When Cu in an interstitial position (Cu$_\text{i}$) in Ca$_6$MgO$_7$ (R-3, no. 148) is calculated with r²SCAN, against HSE06's band edges, the donor ionization energy is 0.82 eV, the E$_A$ − E$_V$ is 4.99 eV and the deepest defect level measured from the nearest band edge is 1.18 eV.
We ran DFT-r2SCAN on a dilute Cu solute in MgTi4C2N3 (R-3m) and found that its ΔH$_{sol}$(Cu) is 3.44 eV, its solution energy of Cu at the solubility limit is 3.55 eV, its volume change per Cu solute atom is 1.7 Å³ and its solution enthalpy difference (at saturation minus from the element) is 0.11 eV.
When CuV$_3$O$_9$ (C2/c, no. 15) is calculated with DFT-r2SCAN, the bulk elastic modulus is 34 GPa.
When Y$_2$Co$_3$Ga (P6$_3$/mmc, no. 194) is calculated with DFT-r2SCAN, the volumetric mass density is 7.08 g/cm^3, the ΔE vs. competing phases is 70 meV/atom, the cohesive energy (E$_{coh}$) is 4.48 eV atom⁻¹ and the electronic density of states at the Fermi level N(E$_F$) is 0.47 per eV per atom.
We ran DFT-r2SCAN on Ti$_3$Sn$_2$O$_8$ (R-3m, no. 166) and found that its magnetic moment is 0.00 μ_B/atom.
We ran r²SCAN+rVV10 on FeIn$_{15}$P$_{16}$ (I-43m, no. 217) and found that its G-modulus is 33 GPa and its Young's modulus of elasticity is 85 GPa.
We ran DFT-r2SCAN on Cs$_3$Ta$_2$As$_4$O$_{12}$Cl (P-3, no. 147) and found that its ΔE$_f$ is -2.06 eV atom⁻¹.
When a Zn$_2$Ga$_2$S$_5$(11-1) slab (P1, no. 1) is calculated with DFT-r2SCAN, the surface energy is 0.56 J m-2.